Computed values

We ran r2SCAN on HSE06 geometries on La on Hf's site next to Ta on Hf's site in HfO2 (Pca21) (charge -3, spin 1/2, about C1 symmetry, nucleus: Ta with 6 O at 2.00 to 2.39 Å and 1 Hf at 2.93 Å, part of the defect and with the most spin) (remark: transition-metal guests' couplings missed their lab check; the electron may be partly the host's own; the orbital term is left out, and may be large; the isotropic part lacks core polarization; in a test radical the isotropic part was over 25% off the all-electron value) and found that its A_dip(¹⁸¹Ta) (A∥ = A_iso + 2A_dip) is 33.9 MHz.

We ran DD-PBE0 on HSE06 geometries on substitutional Ta on the Hf site next to substitutional La on the Zr site in ZrHfO₄ (Pc, no. 7) (polar orthorhombic phase, Hf and Zr in alternate (001) planes, charge +1, spin 1/2, about C1 symmetry, nucleus: Ta with 7 O at 1.93 to 2.24 Å, part of the defect, 5.12 Å from the atom with the most spin) (remark: transition-metal guests' couplings missed their lab check; a lower, rearranged state exists; the isotropic part lacks core polarization) and found that its A_dip(¹⁸¹Ta) (A∥ = A_iso + 2A_dip) is 0.13 MHz.